Calculated properties

formula & case & theory & remark & ground-state IAO charge of Si [e] \\
\hline
SiO$_{2}$ film on the Si(110) substrate & Si atom (bonded to 4 O at 1.58 to 1.74 Å; 2.3 Å from the defect's centre; 2.4 Å into the amorphous SiO2 from the interface) at interstitial H (charge +1; 1.3 Å into the amorphous SiO2 from the interface) in a stack & HSE06 hybrid DFT & one small model of the interface & 1.84 \\